initially bare monoclinic ZrO2 (-111) surface after exchanging 3.0 O nm⁻² for 2 F apiece, 1.33 nm² cell | RPBE//r2SCAN+rVV10 | vacuum level offset between the modified and unmodified surfaces (modified minus unmodified), referenced to the bulk-like region of the slab: 0.57 eV
the gas-phase reaction SnH2Et2 → SnHEt2 + H | a collision-limit estimate on PBE0-D3(BJ) (remark: not checked against measurements) | maximum possible log10 k∞ at 200 °C, k∞ in s⁻¹: -16.7 | maximum possible log10 k∞ at 300 °C, k∞ in s⁻¹: -10.8 | maximum possible log10 k∞ at 400 °C, k∞ in s⁻¹: -6.7
monolayer WSe2 with an adsorbed Mo_6 cluster, unreacted with the surface | r2SCAN+rVV10 (remark: this method missed its lab check; the program warned about an electronic state) | energy of the heaped or upright form less the flat-lying form: -2.11 eV
aqueous-phase scission of the gallium–arsenic bond in GaCl2(H2O)-AsH2 (a molecular model for GaAs) by HCl, 3 further explicit waters, etchant at 1 mol/L, its parts already together, a path on which the metal first binds the new group | LC-ωPBE-D3(BJ)/SMD//B3LYP-D4 (remark: this method missed its lab check; includes the metal's uptake of water; the metal may hold too few waters) | G(reactant complex) − G(separated reactants) at 25 °C: 2.5 kJ mol⁻¹ | ΔG of TS1 for Ga-Cl bond formation at 25 °C with respect to the separate reactants: 46.4 kJ mol⁻¹ | free energy of intermediate 1 (bond not yet cleaved, new ligand other than water bound to the metal) at 25 °C with respect to the separated reactants: -22.3 kJ mol⁻¹ | Gibbs free energy of the second transition state (H transfer) relative to the separated reactants at 25 °C: 16.0 kJ mol⁻¹ | Gibbs free energy of the second intermediate (bond intact, new non-water ligand on the metal) relative to the separated reactants at 25 °C: -19.0 kJ mol⁻¹ | G(product complex) − G(separated reactants) at 25 °C: -31.7 kJ mol⁻¹
cyclo[CH2CH2CH2CH2CH2]* → cyclo[CH2CH2CH2CH2CH]* + H* on Si-terminated C54-TiSi2(111) | r2SCAN+rVV10//rev-vdW-DF2 (remark: the same calculation in rev-vdW-DF2 missed its lab check) | E_a from the adsorbed reactant: 1.48 eV | transition-state energy referenced to the vapor-phase reactant: 1.07 eV
ruthenium (0001) surface with adsorbed CH3, 1.02 nm² cell | rev-vdW-DF2 | WF at 8.8 per nm²: 4.29 eV | layer-averaged Bader charge of the adsorbates at a surface density of 8.8 nm⁻²: -0.28 e | WF at 9.8 per nm²: 4.33 eV | layer-averaged Bader charge of the adsorbates at a surface density of 9.8 nm⁻²: -0.27 e | WF at 11.8 per nm²: 4.28 eV | layer-averaged Bader charge of the adsorbates at a surface density of 11.8 nm⁻²: -0.26 e
amorphous phase of In-Ga-Zn-O with 1:3:6 cation stoichiometry, O atom (neighbours Ga at 1.87 Å (which has 4 O), Ga at 1.97 Å (5 O), Ga at 2.01 Å (5 O); 3.34 Å from the defect) at an O vacancy (charge +1; the missing O was bonded to 1 In, 1 Ga and 2 Zn; nearest metals Zn at 1.8 Å, Zn at 1.9 Å, Ga at 2.3 Å, In at 2.5 Å and Zn at 2.8 Å) | LAK on r2SCAN geometries (remark: a learned potential made the glass; this form is never the stable one in HSE06) | s contribution to the local spin moment in the PAW sphere: 0.005 electrons | p-orbital spin population in the atom's PAW sphere: 0.039 electrons
clean Si-Co-Si trilayer-terminated CoSi2(111), surface Si atom (bonded to 3 Co and 3 Si, and to C of the adsorbate; level with the adsorbate-free surface's top heavy atom) beside intact adsorbed CH2, coverage 0.91 per nm² | RPBE ΔSCF on r2SCAN+rVV10 geometries (remark: its lab check passed, but had no case like this) | Si 2p3/2 core-electron binding energy (CEBE) from E_F on a scale anchored to one measured line: 98.97 eV | Si 2p3/2 chemical shift referenced to the substrate's own Si 2p3/2 line: -0.53 eV
the gas-phase dissociation InBr3(NHMe2)⁺ (in loosely held pieces) → InBr2(NHMe2)⁺ + Br | ωB97M-V//ωB97X-D3(BJ) (remark: not checked against measurements) | energy of dissociation at 0 K: 0.97 eV
Ru monomer on monolayer MoS2 | rev-vdW-DF2 (remark: the same calculation in r2SCAN+rVV10 missed its lab check on metal adatoms) | adsorption energy relative to the free atom (negative = bound): -3.191 eV
non-crystalline Al2O3 with 7.2 surface OH groups per square nanometer, reaction [C2H3O2]* + Mo(PhEt)2 → [C2H3O2]Mo(PhEt)* + PhEt (Mo(PhEt)2 = bis(ethylbenzene)molybdenum) at a full inhibitor layer of acetic acid (bound by AcOH + OH* → C2H3O2* + H2O; 5.4 per nm²), 1.11 nm² cell, gas at 10 Pa | transition-state theory on rev-vdW-DF2//r2SCAN+rVV10 (remark: not checked against measurements; an unconfirmed saddle; one patch of a glass that a learned potential made; the reference layer relaxed to a lower form; the slab has a lower form; with estimated vibrations) | Arrhenius activation energy for reaction from the adsorbed state (250 °C): 1.44 eV | log10 of the surface reaction rate constant relative to the adsorbed state, k in s⁻¹, T = 250 °C: -0.9 | log10 of the reactive sticking coefficient at 250 °C: -14.0
the gas-phase dissociative ionization e⁻ + ZrOI2 → ZrOI + I⁺ + 2 e⁻ | PBE0-D3(BJ)//ωB97X-D3(BJ) (remark: not checked against measurements; includes a large, rough spin-orbit shift) | thermodynamic threshold (T = 0 K): 13.98 eV
gas-phase EI fragmentation pathway Te(SiH3)Cl + e⁻ → Te(SiH3) + Cl⁺ + 2e⁻ | r2SCAN-D4//ωB97X-D3(BJ) (remark: not checked against measurements) | thermodynamic threshold (T = 0 K): 15.53 eV
amorphous phase of In-Ga-Zn-O with 1:4:1 cation stoichiometry, In atom (with a share of the trapped electrons; neighbours O at 2.11, 2.23, 2.27 and 2.46 Å; nearest metal Ga at 2.66 Å; 4.24 Å from the defect) at interstitial H (charge -1; as a hydroxyl; nearest metals Ga at 2.4 Å, Ga at 2.5 Å, Ga at 2.9 Å, In at 3.1 Å and Ga at 3.3 Å) | r2SCAN (remark: such values missed their lab check, which had only other elements; a learned potential made the glass; metals trap two of the electrons, and in HSE06 such forms are almost never as stable as charge +1) | C_Q (e²qQ/h) of ¹¹⁵In: -432 MHz | EFG tensor asymmetry: 0.17
perovskite BaTiO3, stress-free, space group R3m, pseudocubic axes a ≤ b ≤ c | PBEsol (remark: the same calculation in r2SCAN+rVV10 missed its lab check; the cell is polar, so this may be a frozen ferroelectric's response) | soft-mode frequency ω_s in the a direction: 164 cm⁻¹ | ω_soft (E ∥ b): 164 cm⁻¹ | soft-mode frequency along the c axis: 165 cm⁻¹ | soft-mode fraction of the ionic dielectric constant along a: 0.19 | soft-mode share of the b-axis lattice permittivity: 0.19 | ratio of the soft-mode dielectric strength to the ionic permittivity along c: 0.24
OH-terminated α-cristobalite SiO2(101) with 4.9 OH nm⁻² as single silanols, reaction O-H* + SiH2I2 → O-SiHI2* + H2 (first ligand exchange), 1.63 nm² cell | r2SCAN+rVV10 (remark: not checked against measurements) | E_ads before reaction (negative = bound): -0.53 eV | ΔE_rxn (separated reactants → separated products): -1.25 eV | net energy change for adsorption plus surface reaction, starting from separated reactants and excluding product desorption: -1.30 eV | desorption energy of the gas-phase product: 0.05 eV
monoclinic (P21/c) HfO2 with Lu on 12.5% of the cation sites and compensating vacancies on 3.12% of the O sites, stress-free, one quasi-random Hf28Lu4O62 cell | HSE06 on r2SCAN+rVV10 geometries (remark: not checked against measurements) | highest occupied level relative to that of the polar Pca2_1 phase, aligned at the anions: -0.03 eV | E_CBM − E_CBM(polar Pca21 phase), aligned at the anions: -0.21 eV
single Mo adatom at an A step (with a square microfacet) of Rh(111) | RPBE (remark: the adatom is metastable, as it's lower once it enters or rearranges the surface) | energy change for attachment to the step from the lower terrace, relative to the terrace site: -0.998 eV
amorphous oxide of Ga and Zn in the atomic ratio 1:1, Ga atom (bonded to 4 O; 3.38 Å from the defect) at an O vacancy (charge +2; the missing O was bonded to 2 Ga and 1 Zn; nearest metals Ga at 1.9 Å, Ga at 2.0 Å, Zn at 2.2 Å, Zn at 3.1 Å and Ga at 3.2 Å) | HSE06 on r2SCAN geometries (remark: such values missed their lab check; a learned potential made the glass; the sign means little, as η is near 1) | C_Q (e²qQ/h) of ⁷¹Ga: -15.2 MHz
Si(100)-(2×1), with one H on each dimer atom, band of the antisymmetric N-C stretch of CH3 bonded to N (mixed with the rock of CH3 bonded to N; 2 modes per cell) at the reacting site after the step Si-H* + HfCp(NMe2)3 → Si-Hf(C5H5)(NMe2)2* + HNMe2, 1.2 nm² cell | rev-vdW-DF2 (remark: the product may have lower forms) | ⟨d⟩ of the stretching bonds: 1.453 Å
Sc + Ir system (two neutral atoms in free space), lowest electronic state found | scalar-relativistic r2SCAN | energy of the second-lowest electron configuration found relative to the lowest at r = 0.7 Å: 0.83 eV
hexafluorobutadiene adsorbed on bare NiSi(010), in the setting Pnma, whose b is the shortest axis, coverage 0.89 per nm², intact | rev-vdW-DF2 (remark: may include a relaxation of the slab itself; the thin slab distorts; the surface is metastable, as it has a lower form; at best metastable, as a reacted form is lower in r2SCAN+rVV10) | length of the shortest adsorbate-to-surface C-Si bond: 1.98 Å
CuAl2 (I4/mcm), Mo on Cu's site | r2SCAN + defect scattering theory (remark: not checked against measurements) | direction-averaged residual resistivity per atomic percent in the dilute limit: 18.3 μΩ cm per at.% | specific residual resistivity along the a axis (dilute limit): 18.7 μΩ cm per at.% | c-axis residual resistivity per atomic percent in the dilute limit: 17.6 μΩ cm per at.%
Ta + Os system (two neutral atoms in free space), lowest electronic state found, relative to the separate atoms | scalar-relativistic Hartree-Fock (remark: not checked against measurements; lacks spin-orbit coupling, which matters here) | interaction energy ΔE_int at 1.1 Å: 163.6 eV | interaction energy ΔE_int at 1.2 Å: 98.53 eV | interaction energy ΔE_int at 1.3 Å: 59.09 eV | interaction energy ΔE_int at 1.4 Å: 35.10 eV | interaction energy ΔE_int at 1.5 Å: 20.51 eV | interaction energy ΔE_int at 1.6 Å: 11.86 eV
single Sb adatom on clean TiN(100) | transition-state theory on r2SCAN+rVV10 (remark: this method missed its lab check on barriers; the program warned about an electronic state) | hopping rate per path in the easiest direction at 25 °C: 0.039 s⁻¹ | hopping rate per path in the easiest direction at 100 °C: 24 s⁻¹ | hopping rate per path in the easiest direction at 250 °C: 34000 s⁻¹ | hopping rate per path in the easiest direction at 400 °C: 2e+06 s⁻¹
aqueous-phase [Fe(NH3)4(H2O)2]3+, octahedral, sextet | ωB97M-V/SMD//B3LYP-D4 with no outer waters | Fe IAO atomic charge: 1.94 e | mean IAO partial charge per coordinated ammonia molecule: 0.19 e | average IAO charge per water ligand: 0.14 e | IAO partial charge of the most positively charged hydrogen atom: 0.454 e | atomic spin population of iron: 4.38
low-density a-InGaZnO4 (ρ = 4.75 g/cm³), In atom (with a share of the trapped electrons; neighbours O at 2.13, 2.16, 2.16 and 2.20 Å; nearest metal In at 2.84 Å; 1.89 Å from the defect) at an O vacancy holding one H (charge -1; as H on metal; the missing O was bonded to 3 In; nearest metals In at 1.6 Å, In at 1.9 Å, In at 2.1 Å, Zn at 3.0 Å and Zn at 3.3 Å) | LAK ΔSCF on r2SCAN geometries (remark: not checked against measurements; a learned potential made the glass; it may ionize in a larger cell; metals trap two of the electrons, and in HSE06 such forms are almost never as stable as charge +1; without the cell's charged background, about 0.2 eV higher per unit of positive charge) | In 3d core-level shift (CLS) from the mean In binding energy in the pristine film: -0.89 eV
Ce-doped polar orthorhombic Hf0.5Zr0.5O2 (Pca2₁) with Ce on 12.5% of cation sites, stress-free, one quasi-random Hf14Zr14Ce4O64 cell | r2SCAN+rVV10 | effective coordination number of Ce: 6.7 | mean Ce bond length: 2.269 Å | effective coordination number of Hf: 6.8 | mean Hf bond length: 2.137 Å | effective coordination number of Zr: 6.7 | mean Zr bond length: 2.149 Å
Cu2O (Pn-3m), pair made of interstitial H and interstitial H, charge 0, atom: Cu with 2 O at 1.84 to 1.85 Å, 3.2 Å from the defect | r2SCAN | ground-state Bader charge of Cu: 0.58 e | Δq_Bader(Cu) relative to the pristine bulk: 0.03 e
Ga_Hf point defect close to the interface of amorphous HfO2 on amorphous InGaZn4O7, 6.1 Å into the amorphous HfO2 from interface 1, at a site bonded to 7 O | HSE06 (remark: one site in one model; a metastable level; includes a wider rearrangement of the stack; this method missed its lab check) | thermodynamic transition level ε(+1/0) relative to the valence band maximum of amorphous InGaZn4O7: 2.09 eV | separation between the amorphous InGaZn4O7 conduction-band edge and the +1/0 trap level, E_C − E_t: 0.39 eV | thermodynamic transition level ε(+1/0) relative to the valence band maximum of amorphous HfO2: 1.97 eV | separation between the amorphous HfO2 conduction-band edge and the +1/0 trap level, E_C − E_t: 3.59 eV
4H-SiC (P63mc) with As on 0.781% of the Si sites (3.8×10²⁰ cm⁻³), periodic array of neutral dopants, site beside 4 C (quasi-cubic), at the undoped r2SCAN lattice, site symmetry 3m, no spin-orbit coupling | LAK on r2SCAN geometries (remark: the same calculation in HSE06 missed its lab check; another form is close in energy, and other methods may prefer it) | Drude effective mass of the dopant-free host with as many conduction electrons, modelled with rigid bands: 0.422 mₑ | unscreened plasmon energy of the undoped host at matched electron density in the rigid-band approximation (RBA): 1.11 eV
the gas-phase ion-pair formation e⁻ + MoCl4(OtBu) → MoCl3(OtBu)⁺ + Cl⁻ + e⁻ | r2SCAN-D4//ωB97X-D3(BJ) (remark: not checked against measurements) | thermodynamic threshold (T = 0 K): 6.56 eV